DFT-PBE gives an isolated sheet of Mo3Te2Se4 an E_vac − E_VBM of 5.08 eV.

HSEsol predicts that an isolated sheet of SnGeBi2Sb2Te8 (remark: doubtful: it includes the strain energy of another functional's geometry) has an alloy formation energy referenced to the corresponding GeBiSbTe4 and SnBiSbTe4 sheets of 1.928 meV per atom.